Computed values

Within LAK on r2SCAN geometries, an O atom (neighbours Ga at 1.90 Å (which has 3 O), In at 2.12 Å (5 O), In at 2.12 Å (5 O); 3.16 Å from the defect) at an O vacancy holding one H (charge -1; as H on metal; the missing O was bonded to 2 In and 1 Ga; nearest metals In at 1.9 Å, In at 2.5 Å, Ga at 3.1 Å, Ga at 3.7 Å and Ga at 3.8 Å) in amorphous InGaZnO4 (remark: such values missed their lab check; a learned potential made the glass; it may ionize in a larger cell; metals trap two of the electrons, and in HSE06 such forms are almost never as stable as charge +1) is found to have a ¹⁷O QCC (C_Q) of 4.31 MHz and a η (EFG) of 0.65.